Computed values

rev-vdW-DF2 predicts that the reaction MoO(acac)2(OH)* → MoO2(acac)2* + H* on Mo(111) (acac: acetylacetonate) (remark: this method missed its lab check; close to its periodic image, so may depend on the cell's size; the barrier may be far too high, as the path may not begin at the reactant's lowest pose) has an activation barrier relative to the adsorbed reactant of 1.75 eV.
DD-r²SCAN gives the point defect Y_C in cubic diamond (C) (net spin moment: 1 μB for charge +2, 0 μB for charge +1) (remark: may be a broken-symmetry spin state; the spin is unsure; such values missed their lab check) an energy released on relaxing charge state +2 from the equilibrium geometry of charge state +1 to its own of 0.33 eV, a Huang–Rhys factor in charge state +2, starting from the geometry of charge state +1 of 13, an effective phonon frequency ħΩ for charge state +2 in the +2/+1 configuration coordinate diagram of 24 meV, an energy released on relaxing charge state +1 from the equilibrium geometry of charge state +2 to its own of 0.29 eV, a Huang–Rhys factor in charge state +1, starting from the geometry of charge state +2 of 12 and an effective phonon frequency ħΩ for charge state +1 in the +2/+1 configuration coordinate diagram of 24 meV.
transition-state theory on HSE06-D3(BJ)//r²SCAN+rVV10 gives the reaction Ge-H* + ZrCl4 → Ge-Cl* + ZrHCl3 (ligand's swap with surface hydrogen) on H-saturated Ge(100)-(2×1) dimer surface, one H per dimer atom (periodic surface cell, 1.28 nm²) (remark: not checked against measurements; the products lie above the transition state) a common logarithm of the rate constant in s⁻¹ for the adsorbed reactant to cross the barrier at 300 °C of 1.8 and a common logarithm of the rate constant in s⁻¹ for the adsorbed reactant to cross the barrier at 400 °C of 3.3.
PBEsol predicts that the band of the rock of CH3 bonded to Si (the highest in wavenumber of 3 such; 3 modes per cell) at the reacting site after the step O-H* + SiMe3(NMe2) → O-SiMe3* + HNMe2 on amorphous InGaZnO₄ slab bearing 6.9 OH per square nanometer of surface (supercell cross-section 1.2 nm²) (remark: not checked against measurements; one small patch, and a learned potential made the glass; the product may have lower forms; rough, from few k-points) has an infrared intensity per cell, sum of the two in-plane polarizations of 250 km/mol.
ωB97X-D3(BJ) predicts that the protonolysis reaction Al(OH)₂Cl(g) + H₂O(g) → Al(OH)₃(g) + HCl(g) has an interatomic distance R(Al-O) of the newly created bond in the first product of 1.69 Å, a Mayer's bond order for the new aluminum-oxygen bond in the first-listed product of 1.23, an Al Hirshfeld charge (first product) of 0.72 e, a length of the newly formed H–Cl bond in the second product of 1.28 Å and a H-Cl Mayer BO (bond formed, product 2) of 0.99.
r²SCAN+rVV10 gives a surface O atom (bonded to H and 2 Hf; donating an H bond to O; 0.2 Å above the adsorbate-free surface's top heavy atom) beside reacted EtOH (split into C2H5O (on Hf) and H (on O)) on bare amorphous HfO₂ substrate (surface coverage 0.84 nm⁻²) (remark: one small patch, and a learned potential made the glass; other products may be lower) a r(O-H) of 1.01 Å, an O-Hf bond length (min) of 2.12 Å, a longest O–Hf bond of 2.14 Å and a H···O distance of the donated hydrogen bond of 1.60 Å.
PBEsol on HSE06 geometries gives Mn on Sn's site in rutile SnO2 (P42/mnm) (charge +1, spin 2, about C2v symmetry, nucleus: Mn with 6 O at 1.85 to 2.05 Å, part of the defect and with the most spin) a net unpaired spin inside the atomic Voronoi polyhedron of 2.711 electrons.
optB86b-vdW on r²SCAN geometries predicts that rhenium impurity atoms dissolved in TiSi (Pnma) (chemical potentials bounded by the elemental phases or spontaneous vacancy formation, competing compounds not considered) (remark: the same calculation in r2SCAN missed its lab check) has an equilibrium activation energy Q for diffusion via Ti vacancies in the Ti-rich limit, measured from its lowest-energy site of 7.20 eV and an activation energy for Ti-vacancy-mediated diffusion at equilibrium under Si-rich conditions, referenced to the most stable site of 4.70 eV.
r²SCAN+rVV10 gives CO adsorbed on the clean GaP(110) surface (0.80 intact molecules per nm²) a shortest bond length between an C atom of the adsorbate and an Ga atom of the surface of 2.20 Å and a largest C-O bond length change upon adsorption of -0.002 Å.
rev-vdW-DF2//r²SCAN+rVV10 predicts that the ligand transfer F* + SiCl3(CH3) → Cl* + SiFCl2(CH3), which hands Cl to a top Mg atom (originally bonded to 5 F) on MgF₂ (110) (1.58 nm^2 surface supercell) (remark: not checked against measurements) has an adsorption energy E_ads prior to reaction, with negative values for exothermic adsorption of -0.78 eV and a final-state energy before desorption, relative to the separated reactants of -0.42 eV.
TASK on r²SCAN geometries predicts that rutile GeO₂ (P42/mnm) doped with Ta on 6.25% of the Ge sites (2.2×10²¹ cm⁻³) (neutral dopants on a regular lattice, r2SCAN cell of the dopant-free crystal, SOC off) (remark: not checked against measurements) has a mean energy of the minority-spin Ta d level in the conduction band above the valence band edge of 6.06 eV, an E − E_V at the bottom of the minority-spin Ta d conduction-band level of 5.50 eV, an E_top of the minority-spin Ta d conduction-band level − E_VBM of 6.80 eV, a filling fraction of the minority-spin Ta d level resonant with the conduction band of 0.0 % and a fraction of the minority-spin Ta d conduction-band state localized on Ta of 60 %.
ωB97X-D3(BJ) gives the entrance-channel complex of the gas-phase RuF₅ + HCOOH → Ru(HCOO)F₄ + HF protolysis (2S + 1 = 4) a Ru–F separation for the bond that undergoes scission in the reaction of 1.91 Å, a ruthenium-fluorine bond order from Mayer analysis for the bond that the reaction breaks of 0.66, a H–O separation for the bond that undergoes scission in the reaction of 1.01 Å, a hydrogen-oxygen bond order from Mayer analysis for the bond that the reaction breaks of 0.86, a ruthenium–oxygen distance for the bond that the reaction forms of 2.06 Å and a Mayer bond order of the Ru–O bond formed in the reaction of 0.48.